Within PBEsol on HSE06 geometries, Si on Y's site in cubic Y2O3 (space group Ia-3) (charge 0, spin 1/2, on the Y site with 6 O at a mean 2.28 Å, about C1 symmetry, nucleus: O with 4 Y at 2.21 to 2.31 Å, 2.31 Å from the atom with the most spin) (remark: this charge is never the stable one) is found to have a ¹⁷O Fermi contact term of -10.5 MHz, a ¹⁷O anisotropic HFCC A_aniso (A∥ = A_iso + 2A_aniso) of -1.29 MHz, a nuclear quadrupole coupling constant of ¹⁷O of -0.90 MHz and a Voronoi spin population of the atom of 0.035 electrons.

Within DD-PBE0 on HSE06 geometries, Ti on Hf's site next to a vacancy of O in HfSiO4 (space group I41/amd) (charge -2, spin 1, about Cs symmetry, nucleus: O with 1 Si at 1.61 Å, 1 Hf at 2.17 Å and 1 Ti at 2.21 Å, 2.21 Å from the atom with the most spin, mean of 2 alike) is found to have a ¹⁷O Fermi contact term of 2.24 MHz, a ¹⁷O anisotropic HFCC A_aniso (A∥ = A_iso + 2A_aniso) of -0.58 MHz, a nuclear quadrupole coupling constant of ¹⁷O of -2.91 MHz and a Voronoi spin population of the atom of 0.024 electrons.

A platinum atom occupying a zirconium lattice site in baddeleyite (zirconia) (charge +1, spin 1/2, about C1 symmetry, nucleus: O with 1 Pt at 1.93 Å and 2 Zr at 2.34 to 2.38 Å, with the most spin) was studied in r²SCAN on HSE06 geometries (remark: in a test radical the isotropic part was over 25% off the all-electron value), where its ¹⁷O Fermi contact term equals -63.3 MHz and its ¹⁷O anisotropic HFCC A_aniso (A∥ = A_iso + 2A_aniso) equals -75.3 MHz.

Au on Mg's site in MgO (space group Fm-3m) (charge 0, spin 1/2, about D4h symmetry, nucleus: O with 5 Mg at 2.04 to 2.15 Å and 1 Au at 2.19 Å, 2.19 Å from the atom with the most spin, mean of 4 alike) was studied in r²SCAN on HSE06 geometries (remark: in a test radical the isotropic part was over 25% off the all-electron value), where its ¹⁷O Fermi contact term equals -63.4 MHz and its ¹⁷O anisotropic HFCC A_aniso (A∥ = A_iso + 2A_aniso) equals -20.4 MHz.